DFT results

compound & space group & method & result \\
\hline
rhombohedral AlFe4GeO8 & R3 & r2SCAN & formation energy per atom -1.87 eV atom⁻¹ \\
Ti2SiN4 & R-3 & r2SCAN & calculated minimum vertical gap between the valence and conduction bands 2.16 eV \\
orthorhombic MoO4Sb & Pna2_1 & r2SCAN+U & bulk elastic modulus 76 GPa \\
monoclinic IrNiPdRuYZn & Cm & r2SCAN & atomic volume 15.4 A^3/atom \\
orthorhombic CsGe4K6NaSi4 & Pbca & r2SCAN & atomic volume 32.9 A^3/atom \\
Lu2MnVO6 & P21/c & r2SCAN+U & formation energy per atom -3.13 eV atom⁻¹ \\
trigonal Mn3MoNbP5 & P3m1 & r2SCAN+rVV10 & mass per unit volume 5.97 g/cm³; E_compound − E_competing phases 33 meV atom⁻¹; cohesive energy Ec 4.78 eV atom⁻¹; electronic DOS g(EF) 0.56 per eV per atom \\
SrFe2SiO5 & P4/nmm & r2SCAN+U & atomic volume 15.8 A^3/atom \\